First-principles data

Formula; Symmetry; Case; Functional; Remark; Result
amorphous InGaZnO4 of low density (5.53 g/cm³); -; O atom (bonded to 2 Ga and 2 Zn at 1.86 to 2.29 Å), defect-free, quenched sample 3; HSE06 on r2SCAN geometries; "such values missed their lab check; a learned potential made the glass"; ¹⁷O QCC (C_Q) -2.40 MHz
Mg-doped polar orthorhombic HfO2 (Pca2₁) with Mg on 3.12% of cation sites and charge-compensating vacancies on 1.56% of O sites; -; biaxially strained (+1%) (111) film, single Hf31MgO63 SQS, coherent polarization reversal through the tetragonal structure; LDA; "not checked against measurements; the tetragonal structure is distorted"; "ferroelectric switching barrier 58.8 meV per formula unit; energy difference between the reversed and initial states at fixed dopant positions 7.6 meV per formula unit; spontaneous polarisation along c, taken as half the switched charge 50.6 μC/cm2"
P42/nmc-phase HfO2 whose cation sites are 12.5% Yb and whose O sites are 3.12% vacant, the vacancies compensating the dopant; -; cell and ions relaxed to zero stress, single Hf28Yb4O62 SQS cell; HSE06 on r2SCAN+rVV10 geometries; "not checked against measurements; the tetragonal cell is distorted, and is tetragonal only on average; 4f levels left out"; "highest occupied level relative to that of the polar Pca2_1 phase, aligned at the anions -0.11 eV; CBO with respect to the polar Pca21 phase, aligned at the anions 0.43 eV"
HI adsorbed on Ni/Si-terminated NiSi(010) (axes b < a < c); -; -; rev-vdW-DF2; -; "minimum adsorbate–surface I–Ni distance 2.71 Å; intramolecular I–H bond length of the adsorbed species 1.66 Å"
polar orthorhombic (Pca21) HfO2 with Y on 6.25% of the cation sites, compensating vacancies on 1.56% of the O sites and uncompensated vacancies on 3.12% of the O sites; -; stress-free, one quasi-random Hf30Y2O61 cell; r2SCAN+rVV10; an electronic state is unsure; "average Bader charge of Y 2.23 e; average Bader charge of Hf 2.64 e; average Bader charge of O -1.37 e"
gas-phase reaction NH2CH2CH2NH2 → CH2CHNH2 + NH3; -; -; ωB97M(2)//PBE0-D3(BJ); the same calculation in ωB97M-V missed its lab check on main-group barriers; enthalpy barrier at 298 K for one step 301.4 kJ/mol
Al single atom + 21.8° 5/7 tilt GB (B-B bonds) in free-standing h-BN monolayer; -; TS for passing through the sheet; r2SCAN+rVV10; -; E_def(sheet) 6.53 eV
epsilon-NiIn; P6/mmm; averaged over orientations, single crystal with fully diffuse surfaces; r2SCAN + spin-orbit coupling + a Boltzmann size-effect model; "not checked against measurements; its bulk resistivity comes from a calculation that missed its lab check"; "resistivity of a 5 nm wide square wire at 295 K 74.9 μΩ cm; resistivity of a 10 nm wide square wire at 295 K 46.6 μΩ cm; resistivity of a 20 nm wide square wire at 295 K 32.0 μΩ cm; resistivity of a 50 nm wide square wire at 295 K 22.9 μΩ cm"
the gas-phase dissociative ionization e⁻ + PH2Cl → PH2 + Cl⁺ + 2 e⁻; -; -; B2GP-PLYP-D3(BJ)//ωB97X-D3(BJ); not checked against measurements; thermochemical threshold at 0 K 16.10 eV
amorphous phase of In-Ga-Zn-O with 5:1:3 cation stoichiometry; -; "O atom (neighbours In at 2.03 Å (which has 5 O), In at 2.17 Å (5 O), In at 2.36 Å (7 O), In at 2.38 Å (5 O); 1.8 Å from the defect) at an O vacancy holding one H (charge -1; as H on metal; the missing O was bonded to 3 In and 1 Zn; nearest metals In at 1.7 Å, Zn at 2.1 Å, In at 2.5 Å, In at 2.6 Å and In at 3.4 Å)"; LAK ΔSCF on r2SCAN geometries; "not checked against measurements; a learned potential made the glass; it may ionize in a larger cell; metals trap two of the electrons, and in HSE06 such forms are almost never as stable as charge +1; without the cell's charged background, about 0.2 eV higher per unit of positive charge"; O 1s XPS binding energy shift vs. the mean over O atoms in the defect-free film -0.92 eV
Se interstitial impurity inside a free-standing trigonal-prismatic (2H) MoSe2 monolayer; -; -; rev-vdW-DF2; -; thermodynamically stable charge state with the Fermi level at mid-gap 0.00 e
gaseous NFBr; -; name: bromofluoronitrogen; ωB97M-V without VV10//ωB97X-D3(BJ); -; dipole moment μ 0.98 D